At the r²SCAN's bands fitted to HSE06's (with spin-orbit coupling) level, monticellite (calcium magnesium orthosilicate) (space group Pnma) shows a band gap of the bands used, in HSE06 with spin-orbit coupling of 6.55 eV.
According to r²SCAN's bands fitted to HSE06's (with spin-orbit coupling), tetragonal CdIn2GeN4 (space group I-42m) has a band gap of the bands used, in HSE06 with spin-orbit coupling of 1.30 eV.
At the r²SCAN's bands fitted to HSE06's (with spin-orbit coupling) level, CuSe3Br (space group Pmna) shows a band gap of the bands used, in HSE06 with spin-orbit coupling of 1.79 eV.
At the r²SCAN's bands fitted to HSE06's (with spin-orbit coupling) level, ottemannite tin sesquisulfide shows a band gap of the bands used, in HSE06 with spin-orbit coupling of 1.05 eV.
At the r²SCAN's bands fitted to HSE06's (with spin-orbit coupling) level, rhombohedral CdGa4As4S (space group R3m) shows a band gap of the bands used, in HSE06 with spin-orbit coupling of 1.37 eV.
At the r²SCAN's bands fitted to HSE06's (with spin-orbit coupling) level, CdZn2O3 (space group Cc) shows a band gap of the bands used, in HSE06 with spin-orbit coupling of 1.73 eV.
According to r²SCAN's bands fitted to HSE06's (with spin-orbit coupling), orthorhombic SrSCl (space group Immm) has a band gap of the bands used, in HSE06 with spin-orbit coupling of 3.18 eV.
According to r²SCAN's bands fitted to HSE06's (with spin-orbit coupling), rhombohedral CdAlAsSe (space group R3m) (temperature: 300, bands: hse06, carriers: electrons, doping: 19) has a band gap of the bands used, in HSE06 with spin-orbit coupling of 2.04 eV.
According to r²SCAN's bands fitted to HSE06's (with spin-orbit coupling), sulvanite copper niobium selenide (temperature: 600, bands: hse06, carriers: holes, doping: 19) has a band gap of the bands used, in HSE06 with spin-orbit coupling of 2.13 eV.
At the r²SCAN's bands fitted to HSE06's (with spin-orbit coupling) level, monoclinic Zn4(P2S6)3 (space group C2/m) shows a band gap of the bands used, in HSE06 with spin-orbit coupling of 2.77 eV.
According to r²SCAN's bands fitted to HSE06's (with spin-orbit coupling), CsBiMo2O8 (space group P2/c) (temperature: 600, bands: hse06, carriers: electrons, doping: 19) has a band gap of the bands used, in HSE06 with spin-orbit coupling of 3.25 eV.
According to r²SCAN's bands fitted to HSE06's (with spin-orbit coupling), triclinic Y4Zr3O12 (space group P-1) has a band gap of the bands used, in HSE06 with spin-orbit coupling of 5.87 eV.
According to r²SCAN's bands fitted to HSE06's (with spin-orbit coupling), rhombohedral BaPb3Te4 (space group R-3m) (temperature: 600, bands: hse06, carriers: holes, doping: 19) has a band gap of the bands used, in HSE06 with spin-orbit coupling of 0.67 eV.
According to r²SCAN's bands fitted to HSE06's (with spin-orbit coupling), orthorhombic yttrium(III) selenide (space group Fddd) has a band gap of the bands used, in HSE06 with spin-orbit coupling of 1.93 eV.
At the r²SCAN's bands fitted to HSE06's (with spin-orbit coupling) level, Ag2GaBSe4 (space group I-4) shows a band gap of the bands used, in HSE06 with spin-orbit coupling of 1.88 eV.
According to r²SCAN's bands fitted to HSE06's (with spin-orbit coupling), hexagonal Li2O2 (space group P63/mmc) has a band gap of the bands used, in HSE06 with spin-orbit coupling of 4.43 eV.
At the r²SCAN's bands fitted to HSE06's (with spin-orbit coupling) level, tetragonal germanium diselenide (space group I-42d) shows a band gap of the bands used, in HSE06 with spin-orbit coupling of 2.48 eV.
According to r²SCAN's bands fitted to HSE06's (with spin-orbit coupling), Ruddlesden-Popper barium orthostannate (space group I4/mmm) has a band gap of the bands used, in HSE06 with spin-orbit coupling of 4.37 eV.
At the r²SCAN's bands fitted to HSE06's (with spin-orbit coupling) level, Ba3SbBO3 (space group P63/mmc) shows a band gap of the bands used, in HSE06 with spin-orbit coupling of 2.29 eV.
At the r²SCAN's bands fitted to HSE06's (with spin-orbit coupling) level, K5AgI4 (space group I4/mmm) shows a band gap of the bands used, in HSE06 with spin-orbit coupling of 2.07 eV.
At the r²SCAN's bands fitted to HSE06's (with spin-orbit coupling) level, orthorhombic ordered Hg0.25Zn0.75Se (space group Pmn2_1) shows a band gap of the bands used, in HSE06 with spin-orbit coupling of 1.59 eV.
At the r²SCAN's bands fitted to HSE06's (with spin-orbit coupling) level, orthorhombic ordered Mg0.5Zn0.5O (space group Pna2_1) (temperature: 900, bands: hse06, carriers: electrons, doping: 19) shows a band gap of the bands used, in HSE06 with spin-orbit coupling of 3.87 eV.
According to r²SCAN's bands fitted to HSE06's (with spin-orbit coupling), Na2SnS3 (space group Cmc21) has a band gap of the bands used, in HSE06 with spin-orbit coupling of 3.04 eV.
According to r²SCAN's bands fitted to HSE06's (with spin-orbit coupling), Cd3SeS2 (space group Cmc21) (temperature: 600, bands: hse06, carriers: electrons, doping: 19) has a band gap of the bands used, in HSE06 with spin-orbit coupling of 1.94 eV.
At the r²SCAN's bands fitted to HSE06's (with spin-orbit coupling) level, rhombohedral YBi3Te6 (space group R3m) shows a band gap of the bands used, in HSE06 with spin-orbit coupling of 0.06 eV.
At the r²SCAN's bands fitted to HSE06's (with spin-orbit coupling) level, monoclinic Na2GeS3 (space group P2_1/c) shows a band gap of the bands used, in HSE06 with spin-orbit coupling of 3.68 eV.
According to r²SCAN's bands fitted to HSE06's (with spin-orbit coupling), monoclinic Ag2In2TeS3 (space group C2) has a band gap of the bands used, in HSE06 with spin-orbit coupling of 1.29 eV.
According to r²SCAN's bands fitted to HSE06's (with spin-orbit coupling), CdI2-type magnesium bromide (space group P-3m1) has a band gap of the bands used, in HSE06 with spin-orbit coupling of 5.50 eV.
According to r²SCAN's bands fitted to HSE06's (with spin-orbit coupling), monoclinic Ca2Ni3O8 (space group C2/m) has a band gap of the bands used, in HSE06 with spin-orbit coupling of 2.47 eV.
At the r²SCAN's bands fitted to HSE06's (with spin-orbit coupling) level, tetragonal Cd4BeSe5 (space group I-4) shows a band gap of the bands used, in HSE06 with spin-orbit coupling of 1.79 eV.
At the r²SCAN's bands fitted to HSE06's (with spin-orbit coupling) level, monoclinic Li2SnS3 (space group Cc) shows a band gap of the bands used, in HSE06 with spin-orbit coupling of 2.91 eV.
According to r²SCAN's bands fitted to HSE06's (with spin-orbit coupling), tetragonal Ag2HgSiSe4 (space group I-42m) has a band gap of the bands used, in HSE06 with spin-orbit coupling of 0.90 eV.